DFT results

hybrid DFT (HSE06) predicts that NbNiAs [Pnma] (after r2SCAN structural relaxation, unit cell with b < a < c) has a product ρλ of resistivity and mean free path (constant mean free path, along a) of 52.8 ×10⁻¹⁶ Ω m², a product ρλ of resistivity and mean free path (constant mean free path, along b) of 55.5 ×10⁻¹⁶ Ω m², a product ρλ of resistivity and mean free path (constant mean free path, along c) of 51.7 ×10⁻¹⁶ Ω m² and a product ρλ of resistivity and mean free path (constant mean free path, from the conductivity's mean over directions) of 53.3 ×10⁻¹⁶ Ω m². HSE06 on r2SCAN geometries predicts that an O atom (bonded to 2 Ga; to 1 In and 2 Ga without the defect; 2.68 Å from the defect) at an O vacancy holding one H (charge -1; as H on metal; the missing O was bonded to 2 In, 1 Ga and 1 Zn; nearest metals Zn at 1.6 Å, Ga at 2.2 Å, In at 2.4 Å, Ga at 3.1 Å and In at 3.3 Å) in amorphous InGaZnO4 (remark: such values missed their lab check; a learned potential made the glass; metals trap two of the electrons, and in HSE06 such forms are almost never as stable as charge +1; the sign means little, as η is near 1) has a quadrupole coupling C_Q of ¹⁷O of -4.93 MHz. rev-vdW-DF2 gives the reaction TiBr4* + AlCl3* → AlBrCl3* + TiBr3* on Al-terminated Al3Ti(110) (remark: this method puts whole depositions too far uphill; the program warned about an electronic state) a reaction energy (each species adsorbed separately) of 0.95 eV. r2SCAN on r2SCAN+rVV10 geometries predicts that a C atom (bonded to 3 H and Si; one of 3 alike) of intact adsorbed SiMe3Cl on pristine (010) facet of Pnma NiSi (smallest lattice constant b) (0.89 nm⁻² coverage) (remark: the thin slab distorts; the surface is metastable, as it has a lower form; at best metastable, as a reacted form is lower; the hole is probably overscreened in this small cell) has a Bader charge of C (with the core hole, counting its charge) of -1.44 e and an adsorbate's gain of Bader electrons with the core hole (which overstates the charge transfer) of 0.28.